First-principles data

- free-standing (111) slab of polar orthorhombic (Pca21) HfO<sub>2</sub> with 5 cation layers, P along [001], double-sided H<sub>2</sub>O adsorption (4 per face) with 1 H⁺ removed at P+ and re-adsorbed at P−, all per 45 Å² cell: r2SCAN+rVV10 (remark: not checked against measurements) effective coordination number in cation layer 1, counted from the positively polarized surface 6.8, effective coordination number in cation layer 2, counted from the positively polarized surface 6.8, effective coordination number in cation layer 3, counted from the positively polarized surface 6.8, effective coordination number in cation layer 4, counted from the positively polarized surface 6.8, effective coordination number in cation layer 5, counted from the positively polarized surface 6.7